DFT results

| Formula | Symmetry | Method | Result |
|---|---|---|---|
| cubic Ga₃Bi | #221 | DFT-r2SCAN | plasma frequency ωp 9.14 eV; rms band velocity at the Fermi level 12.9 ×10⁵ m/s; ρλ 7.98 ×10⁻¹⁶ Ω m² |
| tetragonal ScHfCoZn | #99 | DFT-r2SCAN | net magnetic moment μ 0.0 μ_B/atom |
| orthorhombic Mg₃CdO₄ | #31 | DFT-r2SCAN | shear modulus 41.4 GPa; modulus of elasticity 112 GPa; transverse contraction ratio 0.35; ρ_calc 4.04 g/cm3; bulk modulus 120 GPa; elastic anisotropy (universal index) 0.04 |
| triclinic Ag₃Ru(NH₃)₆(CN)₆·2H₂O | #2 | r2SCAN+rVV10 shifted to the HSE06 gap | index of refraction at 57° to the b-axis for a wavelength of 589 nm 1.72; index of refraction at 29° to the a-axis for a wavelength of 589 nm 1.74; n at 589 nm along the indicatrix axis 36° from the crystallographic c axis 1.80 |
| C17H11NO | P-1 | r2SCAN+rVV10 | hull distance 231 meV/atom; cohesion energy 5.47 eV per atom; ρ_calc 1.42 g/cm3 |
| monoclinic PbCd₂MnO₆ | #14 | r2SCAN+U | number of 3d electrons per manganese atom in filled states 4.8; band center ε_3d − E_VBM of occupied Mn states -3.70 eV; number of 2p electrons per oxygen atom in filled states 5.0; band center ε_2p − E_VBM of occupied O states -2.19 eV |
| hexagonal Sc₃RhGa₅ | #189 | DFT-r2SCAN | elastic constant C11 185 GPa; elastic constant C12 57.8 GPa; elastic constant C13 74.8 GPa; elastic constant C33 188 GPa; elastic constant C44 85.2 GPa |
| monoclinic TlCa₂BiCl₈ | #10 | r2SCAN+rVV10 | hull distance 69 meV/atom; cohesion energy 3.62 eV per atom; ρ_calc 3.62 g/cm3; spin-orbit-corrected formation energy per atom -1.913 eV per atom |
| monoclinic CsGaTiO₄ | #8 | DFT-r2SCAN | computed bandgap energy 4.5 eV |
| tetragonal Ca₂InBi₅ | #139 | r2SCAN+rVV10 | first-neighbor distance r(Bi–Bi) 3.43 angstrom; nearest-neighbour Ca–Bi distance 3.43 angstrom; nearest-neighbour In–Bi distance 3.43 angstrom |
| orthorhombic LaRhCu₂ | #59 | DFT-r2SCAN | first-neighbor distance r(Cu–Cu) 2.45 angstrom; nearest-neighbour Rh–Cu distance 2.58 angstrom; nearest-neighbour La–Rh distance 2.80 angstrom |
| monoclinic PrCoC₂ | #9 | DFT-r2SCAN | Pugh's ductility index (B/G) 1.92; longitudinal sound velocity 6.29 km/s; transverse sound velocity 3.49 km/s; vm 3.88 km/s; Debye temperature θD 490 K; amorphous limit of the lattice thermal conductivity 1.3 W/mK |
| SbAs2 | C2/m | r2SCAN+rVV10 | real dielectric function ε1(633 nm) 11; imaginary part of the dielectric function at 633 nm 10 |
| monoclinic Tl₃AcSc₂Te₆ | #12 | r2SCAN+rVV10 | electric field gradient Vzz at Sc 0.49 ×10²¹ V/m²; EFG asymmetry parameter η at the Sc site 0.74; magnitude of the Sc quadrupole coupling constant 2.58 MHz; position of the highest-frequency peak in the scandium NQR spectrum 0.521 MHz; electric field gradient Vzz at Ac 7.09 ×10²¹ V/m²; EFG asymmetry parameter η at the Ac site 0.62 |
| orthorhombic Ag₅Au₂In | #55 | DFT-r2SCAN | computed bandgap energy 0.0 eV |
| triclinic C₆H₇IN₂S | #2 | r2SCAN+rVV10 | nearest-neighbour H–N distance 1.02 angstrom; nearest-neighbour C–H distance 1.08 angstrom; nearest-neighbour C–N distance 1.32 angstrom; first-neighbor distance r(C–C) 1.38 angstrom; nearest-neighbour C–S distance 1.68 angstrom; nearest-neighbour H–I distance 2.46 angstrom |